{"compound": "(NH₂ + H)/GaN(101̄0) at full coverage (one NH₂ atop each surface Ga, one H atop each surface N)", "system": "band of the wag of NH2 bonded to Ga (mixed with the rock of NH2 bonded to Ga; 6 modes per cell), 1.0 nm² supercell", "method": "DFT-PBEsol", "remark": "not checked against measurements; rough, from few k-points", "infrared band strength per cell, summed over the two in-plane axes [km/mol]": 710}
{"compound": "rhombohedral ZnInGaO₄", "space_group": "R3m, no. 160", "system": "Nb on the Ga site (Nb_Ga)", "method": "hybrid DFT (HSE06)", "remark": "a further charge may be stable", "most positive thermodynamically stable charge state [e]": 2, "lowest stable charge state [e]": 0.00}
{"compound": "CH₃N(CH₃)CH₂C(CH₃)O* dissociation to CH₃N(CH₃)CH₂C(CH₂)O* + H* at the (111) surface of copper", "method": "optB88-vdW//rev-vdW-DF2", "remark": "the same calculation in rev-vdW-DF2 missed its lab check", "forward barrier E_a,fwd, referenced to the adsorbed reactant [eV]": 0.97, "transition-state energy referenced to the vapor-phase reactant [eV]": -0.03}
{"compound": "tetragonal Ru₂Al₃", "space_group": "I4/mmm, no. 139", "system": "Mg on the Al site (Mg_Al), Wyckoff position 2a of Al", "method": "DFT (r2SCAN)", "remark": "not checked against measurements", "E_f − E_f,min for Mg sites, Ru-rich limit bounded by zero native defect formation energy [eV]": 0.04, "E_f − E_f,min for Mg sites, Al-rich limit bounded by zero native defect formation energy [eV]": 0.96, "relative formation energy of Mg (most stable site = 0) at chemical potentials midway between the two limits [eV]": 0.04}
{"compound": "Mg at the Σ11 (113)[1-10] symmetric tilt grain boundary in fcc Rh", "system": "one solute atom per 0.84 nm²", "method": "RPBE", "remark": "only its sign in r2SCAN was checked against measurements", "ΔW_sep per solute atom (Rice-Wang), solute at the most stable site of either fracture surface, negative for embrittlement [eV]": -0.47}
{"compound": "orthorhombic IrSi", "space_group": "Pnma, no. 62", "system": "free-standing (100) slab, 1.11 nm thick,, [001] transport at 300 K, 12 atomic layers, two Si-terminated surfaces with an as-cut outer Si–Ir interlayer distance of 1.00 Å", "method": "PBEsol on rescaled r2SCAN geometries", "remark": "not checked against measurements", "ballistic-limit G/W (chemical potential shift Δμ = -0.2 eV) [G₀/nm]": 7.45, "ballistic-limit G/W (chemical potential shift Δμ = -0.1 eV) [G₀/nm]": 7.57, "ballistic-limit G/W (chemical potential shift Δμ = +0.1 eV) [G₀/nm]": 9.15, "ballistic-limit G/W (chemical potential shift Δμ = +0.2 eV) [G₀/nm]": 8.28}
{"compound": "aqueous cleavage of the Si-O bond of Si(OH)3-OSiH3 (a cluster model of SiO2) by water (helped by NH4⁺)", "system": "associative pathway, 3 additional explicit waters, etchant concentration 1 mol/L", "method": "ωB97M-V/SMD//B3LYP-D4", "remark": "this method missed its lab check", "Gibbs free energy barrier at 25 °C (largest rise from the reactants or any preceding minimum) [kJ/mol]": 86.5, "log10 of the per-bond transition state theory rate in s⁻¹ at 25 °C in 1 M etchant": -2.4, "dilute-limit log k at 25 °C (k = second-order Eyring rate constant per bond in M⁻¹ s⁻¹)": -2.4}
{"compound": "atomic N adsorbed on bare θ-TaN(0001), ending in Ta", "system": "coverage of 1.12 nm⁻²", "method": "vdW-DF2", "remark": "the surface is metastable, as it has a lower form", "shortest interfacial N-Ta bond, adsorbate N to substrate Ta [Å]": 2.06}
{"compound": "Hf₀.₅Zr₀.₅O₂ in the tetragonal P42/nmc structure with Y replacing 6.25% of the cations, charge-balanced by vacancies on 1.56% of the O sites", "system": "epitaxially strained to the (001) plane of the polar phase at +1% biaxial strain, in its own lowest-energy orientation, single Hf₁₅Zr₁₅Y₂O₆₃ SQS", "method": "r2SCAN+rVV10", "remark": "the tetragonal cell is distorted, and is tetragonal only on average", "V per cation [Å³]": 34.41, "mean in-plane stress (tensile positive) [GPa]": 4.6}
{"compound": "gaseous Ti(C5Me5)(OMe)2", "system": "name: dimethoxo(pentamethylcyclopentadienyl)titanium", "method": "ωB97X-D3(BJ)", "distance from the Ti centre to the nearest ligand C atom [Å]": 2.323, "largest Ti–C separation between centre and ligand [Å]": 2.343, "distance between the central Ti atom and a coordinating O atom [Å]": 1.820, "C5Me5-Ti-O angle [degrees]": 123, "θ(O–Ti–O) [deg]": 114}
{"compound": "tetragonal K₂Mg₅Sn₃", "space_group": "I4/mmm, no. 139", "system": "structure optimized with r2SCAN", "method": "DFT (r2SCAN)", "mean Fermi velocity v_F [×10⁵ m/s]": 2.86}
{"compound": "gas-phase dissociation AlMe3(C2H4) → AlMe3 + C2H4", "method": "ωB97M-V//ωB97X-D3(BJ)", "remark": "not checked against measurements", "0 K bond dissociation energy [eV]": 0.31}